crystal  symmetry  system  method  theoretical electronic band gap [eV]  observed
tetragonal Mo2Ag2NiAl3  P4mm, no. 99  -  HISS  0.00  -
trigonal NbPt4Se8Te2  P3m1, no. 156  at a pressure of 0.5 GPa  HSE06+D3(BJ)  0.00  -
trigonal SnTiPtSe6  P-31c, no. 163  -  HSE06+D3(BJ)  0.75  -
triclinic C6H6GaIO2  P-1, no. 2  -  r²SCAN  3.58  -
monoclinic C4H4FN3O  P21/c, no. 14  at a pressure of 2 GPa  r2SCAN+D3(BJ)  3.14  -
Sb2AsS2  C2/m  +4.5% biaxial strain in the (100) plane, other dimensions held  HSE06+D3  0.91  -
trigonal Si3GeSn2  P3m1, no. 156  -2% equibiaxial strain in (0001)  AM05  0.00  -
BaP2O4H4  Ccce  -1% uniaxial strain along [001]  MS-B86bl  5.73  -
trigonal In3Ga3P2As4  P3m1, no. 156  -  N12-SX  0.93  -
hexagonal YCo5  P6/mmm, no. 191  -  r²SCAN  0.00  -
cinnabar (mercury(II) sulfide)  P3221, no. 154  at a pressure of 0.5 GPa  PBEsol+D3(BJ)  1.47  HgS (red HgS, P3121) at ambient pressure: band gap 2.1 eV
AuAgGa2  Cmcm  -  HSE06  0.00  -